compound	symmetry	system	theory	remark	result
Ga-Zn-O in the amorphous phase (Ga:Zn at. ratio 2:1)	-	Ga atom (neighbours O at 1.80, 1.83 and 1.91 Å; H at 1.68 Å; nearest metal Ga at 2.71 Å; 1.68 Å from the defect) at an O vacancy holding one H (charge +1; as H on metal; the missing O was bonded to 3 Ga; nearest metals Ga at 1.6 Å, Ga at 2.2 Å, Ga at 2.7 Å, Zn at 3.2 Å and Ga at 3.5 Å)	DFT-r2SCAN	such values missed their lab check; a learned potential made the glass; the sign means little, as η is near 1	⁷¹Ga QCC (C_Q) -17.8 MHz; EFG tensor asymmetry 0.96
gaseous HfCpCl	-	name: chloro(cyclopentadienyl)hafnium	binary-encounter-Bethe (BEB) theory on G0W0 levels//ωB97X-D3(BJ)	not checked against measurements; a ground state's spin is unsure; spin-contaminated	peak value of the total electron ionisation cross-section Q_ion 21.1 Å²; electron impact energy at maximum σ_ion 66 eV
lanthanum-doped cubic-phase SrTiO3 (Pm-3m) (La on 3.7% of Sr sites, 6.2×10²⁰ La atoms per cm³)	-	periodic charge-neutral doping, pristine r2SCAN lattice constants, SOC not included	TASK on r2SCAN geometries	the same calculation in HSE06 missed its lab check; forms that distort the whole host were lower	calculated Eg(doped) − Eg(undoped), taken between host-like band edges 0.079 eV
wurtzite AlN	P6_3mc	(Be_Al + Zr_Al) complex, defect charge +1, electron spin 1/2, point symmetry ~C1	PBEsol on HSE06 geometries	-	summed spin population Σρ(Al) 0.02 electrons; summed spin population Σρ(Be) 0.01 electrons; summed spin population Σρ(N) 0.97 electrons; summed spin population Σρ(Zr) 0.00 electrons